Al1 Ge1 Zr4(332) slab (I422) by r2SCAN → vacuum work function 3.97 eV
B4 Lu1 Ti1(11-24) slab (P6/mmm) by r2SCAN → vacuum work function 3.74 eV
Ca1 Cu4 P2(0001) slab (R-3m) by r2SCAN → vacuum work function 3.75 eV
tetragonal V5Si3(112) slab by r2SCAN → vacuum work function 3.97 eV
Mn2 Rh1(130) slab (Cmcm) by r2SCAN → vacuum work function 3.94 eV
CsCl-type ScMg(210) slab by r2SCAN → vacuum work function 3.47 eV
C1 La3 S2(103) slab (Fddd) by r2SCAN → vacuum work function 2.19 eV
Hf1 N1 Zr2(010) slab (Cmc2_1) by r2SCAN → vacuum work function 3.39 eV
Ge1 Pd1 Zr1(210) slab (Pnma) by r2SCAN → vacuum work function 4.29 eV
Al1 Pu2 Si2(011) slab (Immm) by r2SCAN → vacuum work function 3.25 eV
Al3 Au2(01-11) slab (P-3m1) by r2SCAN → vacuum work function 4.36 eV
Cr1 Se5 Sr3(10-10) slab (P6_3/mcm) by r2SCAN → vacuum work function 2.41 eV
Rh4 Si2 Zn1(100) slab (C2/m) by r2SCAN → vacuum work function 4.58 eV
Ag1 Mg4 Zn1(111) slab (I422) by r2SCAN → vacuum work function 3.82 eV
Ga3 Mn5(10-10) slab (P6_3/mcm) by r2SCAN → vacuum work function 4.25 eV
Cu1 Hf4 Pd1(010) slab (Cmmm) by r2SCAN → vacuum work function 4.33 eV
Ba4 I3 Te2(0001) slab (P-3m1) by r2SCAN+rVV10 → vacuum work function 3.91 eV
Ag2 Ca1 Si2(110) slab (I4/mmm) by r2SCAN → vacuum work function 3.94 eV
Ba7Sn3O2 (Cmmm), (010) surface by r2SCAN → vacuum work function 2.62 eV
Cu2 Te3(113) slab (C2/m) by r2SCAN+rVV10 → vacuum work function 4.97 eV
Ni1 Zn4(110) slab (P2_13), no spin by r2SCAN → vacuum work function 4.52 eV
Li1 Mg6(10-10) slab (R-3) by r2SCAN → vacuum work function 3.77 eV
HfAu (P4/mmm), (211) surface by r2SCAN → vacuum work function 3.95 eV
ScZr2Ga2 (P4/mbm), (221) surface by r2SCAN → vacuum work function 3.86 eV
Al5 Hf1 Ni2(116) slab (I4/mmm), no spin by r2SCAN+rVV10 → vacuum work function 4.32 eV
BaCu4As2 (R-3m), (10-17) surface by r2SCAN+rVV10 → vacuum work function 3.80 eV
Ca3Sn5 (Cmcm), (111) surface by r2SCAN → vacuum work function 3.30 eV
In5 La1 Rh1(101) slab (P4/mmm) by r2SCAN → vacuum work function 3.16 eV
Co1 P1 Zr1(112) slab (Pnma), no spin by r2SCAN+rVV10 → vacuum work function 3.99 eV
Ge1 Mg1 Ni1(100) slab (Pnma), no spin by r2SCAN → vacuum work function 3.29 eV
Au2 Si2 Tb1(101) slab (I4/mmm) by r2SCAN → vacuum work function 3.41 eV
MgNbAg (P4/nmm), (001) surface by r2SCAN → vacuum work function 3.63 eV